Task: estimate the r²SCAN result for the (10-10) surface of PtTe (space group P63/mmc) (14.6 Å film).
Answer: work function 4.79 eV